r2SCAN+rVV10 predicts that the band of the symmetric W-F stretch of F bonded to Ru and W (one mode per cell) at the reacting site after the step WF5* → WF4* + F* (earlier: WF6 dissociates at its bond to F) on uncovered (0001) face of ruthenium (cell area 1.0 nm²) (remark: the product may have lower forms) has a d_avg of the bonds involved in the stretching mode of 1.936 angstrom and a Cartesian force constant of the bonded pair projected onto the bond axis of 15.7 eV/Å². ωB97X-D3(BJ) predicts that the protonolysis reaction SiH3N(CH3)2(g) + PH3(g) → CH3N(CH3)SiH2PH2(g) + H2(g) has an entropy of activation at 298 K with respect to the free reactants (singlet channel, 1 bar standard state) of -166.4 J/(mol K) and a zero-point energy correction to the activation enthalpy from separated reactants (singlet pathway) of 5.0 kJ mol⁻¹. r2SCAN gives W on Ru's site in amorphous Ru46W28N26 (mean over sites) (remark: a learned potential made the glass) a Bader charge of W of 1.01 e, a volume of the Bader basin of W of 13.5 Å^3, an on-site magnetic moment of W of 0 μ_B and a NN distance around W of 2.01 angstrom. LAK on r2SCAN geometries predicts that an O atom (bonded to 3 In and 1 Ga at 2.03 to 2.28 Å) in a-In-Ga-O (cation ratio In:Ga = 2:1) (no defects, quench #3) (remark: such values missed their lab check; a learned potential made the glass) has a C_Q (e²qQ/h) of ¹⁷O of -1.85 MHz.